DFT results

* niobium tungsten oxide (Nb3WO8) (R3m, no. 160): PBEsol+DMFT largest paramagnetic-state d-shell local moment at long times 0.225 Bohr magnetons, largest unscreened (instantaneous) d-shell local moment 1.492 Bohr magnetons, quasiparticle mass enhancement factor m*/mb 1.147
* hafnium niobium tantalum carbide (HfNbTa2C4) (P2/m, no. 10): PBEsol+DMFT largest paramagnetic-state d-shell local moment at long times 0.045 Bohr magnetons, largest unscreened (instantaneous) d-shell local moment 1.657 Bohr magnetons, quasiparticle mass enhancement factor m*/mb 1.022
* Pd2PtAg (P4/mmm): PBEsol+DMFT largest paramagnetic-state d-shell local moment at long times 0.081 Bohr magnetons, largest unscreened (instantaneous) d-shell local moment 0.697 Bohr magnetons, quasiparticle mass enhancement factor m*/mb 1.081
* indium cobalt bismuth antimonide (In4Co4BiSb3) (P-43m, no. 215), +1% uniaxial deformation along [110]: PBEsol+DMFT largest paramagnetic-state d-shell local moment at long times 0.163 Bohr magnetons, largest unscreened (instantaneous) d-shell local moment 1.353 Bohr magnetons, quasiparticle mass enhancement factor m*/mb 1.299
* BaRhCoP2 (I-4m2): PBEsol+DMFT largest paramagnetic-state d-shell local moment at long times 0.293 Bohr magnetons, largest unscreened (instantaneous) d-shell local moment 1.434 Bohr magnetons, quasiparticle mass enhancement factor m*/mb 1.270
* Ag2CoAl3 intermetallic (P4/mmm, no. 123): PBEsol+DMFT largest paramagnetic-state d-shell local moment at long times 0.344 Bohr magnetons, largest unscreened (instantaneous) d-shell local moment 1.338 Bohr magnetons, quasiparticle mass enhancement factor m*/mb 1.485
* Cu3AgBr4Cl4 (C2/m, no. 12): PBEsol+DMFT largest paramagnetic-state d-shell local moment at long times 0.044 Bohr magnetons, largest unscreened (instantaneous) d-shell local moment 0.427 Bohr magnetons, quasiparticle mass enhancement factor m*/mb 1.008
* cobalt aluminum silicide (Co3Al2Si) (P4/mmm, no. 123): PBEsol+DMFT largest paramagnetic-state d-shell local moment at long times 0.261 Bohr magnetons, largest unscreened (instantaneous) d-shell local moment 1.325 Bohr magnetons, quasiparticle mass enhancement factor m*/mb 1.520
* VNbMoP3 (R3), -1.6% biaxial strain in the (0001) plane: PBEsol+DMFT largest paramagnetic-state d-shell local moment at long times 0.213 Bohr magnetons, largest unscreened (instantaneous) d-shell local moment 1.845 Bohr magnetons, quasiparticle mass enhancement factor m*/mb 1.169
* cobalt bismuth telluride (CoBiTe) (Pmn21, no. 31): PBEsol+DMFT largest paramagnetic-state d-shell local moment at long times 0.150 Bohr magnetons, largest unscreened (instantaneous) d-shell local moment 1.360 Bohr magnetons, quasiparticle mass enhancement factor m*/mb 1.365
* SrCuO2 (Cmcm), -3% biaxial strain in the (010) plane: PBEsol+DMFT largest paramagnetic-state d-shell local moment at long times 0.794 Bohr magnetons, largest unscreened (instantaneous) d-shell local moment 0.921 Bohr magnetons
* ordered Zr0.5Ti0.5Si (Amm2, no. 38): PBEsol+DMFT largest paramagnetic-state d-shell local moment at long times 0.090 Bohr magnetons, largest unscreened (instantaneous) d-shell local moment 1.628 Bohr magnetons, quasiparticle mass enhancement factor m*/mb 1.096
* Tl2PdCl3Br (Amm2, no. 38): PBEsol+DMFT largest paramagnetic-state d-shell local moment at long times 0.009 Bohr magnetons, largest unscreened (instantaneous) d-shell local moment 0.808 Bohr magnetons
* niobium tantalum tin selenide (NbTaSnSe6) (P3m1, no. 156): PBEsol+DMFT largest paramagnetic-state d-shell local moment at long times 0.223 Bohr magnetons, largest unscreened (instantaneous) d-shell local moment 1.717 Bohr magnetons, quasiparticle mass enhancement factor m*/mb 1.101
* lanthanum cobalt iridium germanide (La4CoIr3Ge4) (I-42m, no. 121): PBEsol+DMFT largest paramagnetic-state d-shell local moment at long times 0.725 Bohr magnetons, largest unscreened (instantaneous) d-shell local moment 1.503 Bohr magnetons, quasiparticle mass enhancement factor m*/mb 1.716
* Hf2Mo intermetallic (Cmcm, no. 63), +1% uniaxial deformation along [010]: PBEsol+DMFT largest paramagnetic-state d-shell local moment at long times 0.168 Bohr magnetons, largest unscreened (instantaneous) d-shell local moment 1.724 Bohr magnetons, quasiparticle mass enhancement factor m*/mb 1.068